Computed values

optB88-vdW run on anatase HfO2 in #141 (remark: without LO-TO splitting) finished: highest phonon wavenumber at q = 0 (without LO–TO splitting) = 655 cm-1 [lab value: HfO2 (monoclinic, P21/c): highest zone-centre phonon = 774 cm⁻¹ (highest Raman-active mode, Raman spectroscopy)]
DFT-HSE06 run on RuCuAl in #107 finished: V/N = 13 Å³/atom
DFT-r2SCAN run on LuSc3S4F4 in #107, (110) plane strained biaxially by +2.25%, remaining dimensions unchanged finished: strain energy = 11.67 meV/atom, average in-plane stress (tensile positive) = 5.448 GPa
DFT-PBEsol run on Cs3KH4 in #221 finished: electron effective mass = 0.51 m0
DFT-PBEsol run on BaPdAlSi2 in I4mm finished: second-order elastic constant C33 = 135.2 GPa, second-order elastic constant C44 = 54.81 GPa, unscreened plasma energy averaged over polarisation directions = 4.464 eV, in-plane Drude plasma frequency = 4.428 eV, intraband plasma frequency ωp (E ∥ c) = 4.535 eV, directionally averaged resistivity–mean free path product = 18.25 10⁻¹⁶ Ω m²
DFT-HSE06 run on La7In in Fm-3m, +4.5% uniaxial strain along [110] finished: density of electronic states g(E) within roughly 0.2 eV on either side of the Fermi level = 1.128 states/eV per atom, strain energy = 4.894 meV/atom, uniaxial stress (tension positive) = 1.089 GPa
DFT-r2SCAN run on Sr4Mn4SnGe3 in #107 (remark: not the ground state; doubtful) finished: V/N = 26 Å³/atom
PET-OMat-S (machine-learned potential) run on ZrIn2Zn in #139 finished: lowest optical-branch frequency at the BZ center (negative for an imaginary mode) = 66.74 cm-1
DFT-HSE06 run on Cu2HgSnSe2STe in #8 (remark: doubtful) finished: computed bandgap = 0.5 eV
PET-OMAD-S (machine-learned potential) run on AuAgIn4 in P4/mmm finished: V/N = 23 Å³/atom
mBEEF run on BaCaCdAs2 in #36 finished: electron effective mass = 0.18 m0
vdW-DF3-opt1 run on LaZnGa in #194 finished: V/N = 22 Å³/atom